Q: What does ωB97M-V//ωB97X-D3(BJ) give for gas-phase bond cleavage in ZrHCl2⁻ yielding ZrCl2 + H⁻ (remark: not checked against measurements; a ground state's spin is unsure)?
A: The dissociation energy (T = 0 K) is 3.66 eV.